Q: What does a mean-field microkinetic model on rev-vdW-DF2 (worse than guessing on published processes) give for thermal ALD of Ru on Ru(0001) from Ru(Me-amd)2(CO)2, then HI, then H2 (doses: 10 Pa for 2 s then 100 Pa for 10 s then 100 Pa for 10 s, with 5 s purges, Me-amd: N,N'-dimethylacetamidinate) (remark: this model missed its lab check; the model has no sink for the precursor's carbon, so any that stays limits growth; by-products leave only because the model's crowding weakens their binding; self-limited growth, with solid C favoured)?
A: The net Ru growth per cycle (200 °C) is 0.50 atoms/nm², the net Ru growth per cycle (300 °C) is 1.2 atoms/nm² and the net Ru growth per cycle (400 °C) is 1.8 atoms/nm².

Q: What does HSE06 on r²SCAN geometries give for an O atom (bonded to 1 In, 1 Ga and 1 Zn; to 1 In, 1 Ga and 2 Zn without the defect; 2.84 Å from the defect) at an O vacancy (charge 0; the missing O was bonded to 1 In and 2 Ga; nearest metals Ga at 1.7 Å, In at 1.9 Å, Ga at 2.4 Å, In at 3.3 Å and Ga at 3.4 Å) in InGaZnO4 (amorphous, quench rate = 3 K/ps) (remark: such values missed their lab check; a learned potential made the glass)?
A: The quadrupole coupling C_Q of ¹⁷O is -4.10 MHz.